Simulation summary

HSE06 on r²SCAN+rVV10 geometries predicts that P42/nmc-phase Hf0.25Zr0.75O2 whose cation sites are 12.5% Sc and whose O sites are 3.12% vacant, the vacancies compensating the dopant (fully relaxed, single Zr21Hf7Sc4O62 SQS) (remark: the same calculation in r2SCAN+rVV10 missed its lab check) has an energy above the polar orthorhombic phase (Pca2_1) of 3.7 meV per formula unit.
r²SCAN+rVV10 gives tetragonal (P42/nmc) ZrO2 with Tm on 18.8% of the cation sites and compensating vacancies on 4.69% of the O sites (stress-free, one quasi-random Zr26Tm6O61 cell) (remark: this method missed its lab check; the polar phase is strongly distorted; nearer to cubic than to tetragonal) an energy above the polar orthorhombic phase (Pca2_1) of -67.5 meV per formula unit.
r²SCAN+rVV10 gives antipolar Pbca-Hf0.75Zr0.25O2 with 12.5% of the host cations replaced by gadolinium and 3.12% of the oxygen sites left vacant to compensate (fully relaxed, single Hf21Zr7Gd4O62 SQS) (remark: not checked against measurements) an energy above the polar orthorhombic phase (Pca2_1) of -2.3 meV per formula unit.
HSE06 on r²SCAN+rVV10 geometries predicts that P42/nmc-phase Hf0.75Zr0.25O2 whose cation sites are 12.5% Al and whose O sites are 3.12% vacant, the vacancies compensating the dopant (fully relaxed, single Hf21Zr7Al4O62 SQS) (remark: the same calculation in r2SCAN+rVV10 missed its lab check; the tetragonal cell is distorted, and is tetragonal only on average) has an energy above the polar orthorhombic phase (Pca2_1) of -41.3 meV per formula unit.
HSE06 on r²SCAN+rVV10 geometries gives tetragonal (P42/nmc) HfO2 with Mg on 3.12% of the cation sites and Nb on 6.25% of the cation sites (stress-free, one quasi-random Hf29Nb2MgO64 cell) (remark: the same calculation in r2SCAN+rVV10 missed its lab check) an energy above the polar orthorhombic phase (Pca2_1) of 56.0 meV per formula unit.
r2SCAN meta-GGA gives non-polar orthorhombic (Pbcn) HfO2 with N on 3.12% of the anion sites and F on 3.12% of the anion sites (fully relaxed Hf32O60N2F2 supercell) (remark: not checked against measurements) an energy above the polar orthorhombic phase (Pca2_1) of 43.5 meV per formula unit.
DFT (PBEsol) predicts that ZrO2 in the antipolar Pbca structure, dual-substituted on the cation sublattice with 3.12% Y and 3.12% V (fully relaxed, single Zr30YVO64 SQS) (remark: not checked against measurements) has an energy above the polar orthorhombic phase (Pca2_1) of -5.1 meV per formula unit.
HSE06 on r²SCAN+rVV10 geometries predicts that antipolar orthorhombic (Pbca) HfO2 with Mg on 3.12% of the cation sites and Ta on 6.25% of the cation sites (stress-free, one quasi-random Hf29Ta2MgO64 cell) (remark: not checked against measurements) has an energy above the polar orthorhombic phase (Pca2_1) of -12.3 meV per formula unit.
r2SCAN meta-GGA predicts that tetragonal (P42/nmc) ZrO2 with Se on 6.25% of the anion sites (fully relaxed Zr32O60Se4 supercell) (remark: the same calculation in r2SCAN+rVV10 missed its lab check; the tetragonal cell is distorted, and is tetragonal only on average) has an energy above the polar orthorhombic phase (Pca2_1) of 43.1 meV per formula unit.
DFT-LDA predicts that antipolar orthorhombic (Pbca) HfO2 with Mg on 6.25% of the cation sites and Nb on 12.5% of the cation sites (stress-free, one quasi-random Hf26Nb4Mg2O64 cell) (remark: not checked against measurements) has an energy above the polar orthorhombic phase (Pca2_1) of -13.2 meV per formula unit.
HSE06 on r²SCAN+rVV10 geometries predicts that Hf0.5Zr0.5O2 in the antipolar Pbca structure, dual-substituted on the cation sublattice with 12.5% Al and 6.25% W (fully relaxed, single Hf13Zr13Al4W2O64 SQS) (remark: not checked against measurements) has an energy above the polar orthorhombic phase (Pca2_1) of 42.6 meV per formula unit.
r2SCAN meta-GGA predicts that non-polar orthorhombic (Pbcn) Hf0.5Zr0.5O2 with Se on 6.25% of the anion sites (fully relaxed, single Hf16Zr16O60Se4 SQS) (remark: not checked against measurements) has an energy above the polar orthorhombic phase (Pca2_1) of -35.8 meV per formula unit.
DFT (PBEsol) gives antipolar orthorhombic Hf0.5Zr0.5O2 (space group Pbca) in which aluminum substitutes for 6.25% of the cations and hydrogen for 3.12% of the anions (fully relaxed, single Hf15Zr15Al2O62H2 SQS) (remark: not checked against measurements) an energy above the polar orthorhombic phase (Pca2_1) of -1.8 meV per formula unit.
HSE06 on r²SCAN+rVV10 geometries predicts that antipolar orthorhombic (Pbca) ZrO2 with Sr on 3.12% of the cation sites and Mo on 3.12% of the cation sites (stress-free, one quasi-random Zr30SrMoO64 cell) (remark: not checked against measurements) has an energy above the polar orthorhombic phase (Pca2_1) of -6.2 meV per formula unit.
DFT (PBEsol) predicts that antipolar orthorhombic (Pbca) Hf0.5Zr0.5O2 with Tb on 12.5% of the cation sites and compensating vacancies on 3.12% of the O sites (stress-free, one quasi-random Hf14Zr14Tb4O62 cell) (remark: not checked against measurements) has an energy above the polar orthorhombic phase (Pca2_1) of -0.2 meV per formula unit.
r2SCAN meta-GGA gives HfO2 in the antipolar Pbca structure, dual-substituted on the cation sublattice with 6.25% Ca and 12.5% Nb (fully relaxed, single Hf26Nb4Ca2O64 SQS) (remark: not checked against measurements) an energy above the polar orthorhombic phase (Pca2_1) of -12.4 meV per formula unit.
r²SCAN+rVV10 predicts that Sr-doped monoclinic ZrO2 (P21/c) with 3.12% of cation sites doped, charge-compensating O vacancies on 1.56% of O sites and uncompensated O vacancies on a further 3.12% (fully relaxed, single Zr31SrO61 SQS) (remark: not checked against measurements) has an energy above the polar orthorhombic phase (Pca2_1) of -14.9 meV per formula unit.
r2SCAN meta-GGA predicts that antipolar orthorhombic (Pbca) Hf0.5Zr0.5O2 with Se on 3.12% of the anion sites (fully relaxed, single Hf16Zr16O62Se2 SQS) (remark: not checked against measurements) has an energy above the polar orthorhombic phase (Pca2_1) of -16.7 meV per formula unit.
r²SCAN+rVV10 gives Sc/V co-substituted ZrO2 (monoclinic, P21/c) with cation fractions of 6.25% and 6.25%, respectively (fully relaxed, single Zr28Sc2V2O64 SQS) (remark: not checked against measurements) an energy above the polar orthorhombic phase (Pca2_1) of -27.9 meV per formula unit.
r²SCAN+rVV10 predicts that tetragonal (P42/nmc) HfO2 with Sc on 12.5% of the cation sites and W on 6.25% of the cation sites (stress-free, one quasi-random Hf26Sc4W2O64 cell) (remark: this method missed its lab check; the tetragonal cell is distorted, and is tetragonal only on average) has an energy above the polar orthorhombic phase (Pca2_1) of 29.6 meV per formula unit.
r2SCAN meta-GGA gives La/V co-substituted HfO2 (monoclinic, P21/c) with cation fractions of 6.25% and 6.25%, respectively (fully relaxed, single Hf28La2V2O64 SQS) (remark: not checked against measurements) an energy above the polar orthorhombic phase (Pca2_1) of -40.9 meV per formula unit.
HSE06 on r²SCAN+rVV10 geometries gives m-Hf0.5Zr0.5O2 (space group P21/c) with substitutional La at 3.12% of cation sites and H at 1.56% of anion sites (fully relaxed, single Zr16Hf15LaO63H SQS) (remark: not checked against measurements) an energy above the polar orthorhombic phase (Pca2_1) of -51.2 meV per formula unit.
DFT-LDA predicts that Ge/Sn co-substituted ZrO2 (monoclinic, P21/c) with cation fractions of 3.12% and 3.12%, respectively (fully relaxed, single Zr30GeSnO64 SQS) (remark: not checked against measurements) has an energy above the polar orthorhombic phase (Pca2_1) of -34.1 meV per formula unit.
HSE06 on r²SCAN+rVV10 geometries gives m-ZrO2 (space group P21/c) with substitutional La at 6.25% of cation sites and Cl at 3.12% of anion sites (fully relaxed, single Zr30La2O62Cl2 SQS) (remark: not checked against measurements) an energy above the polar orthorhombic phase (Pca2_1) of -53.7 meV per formula unit.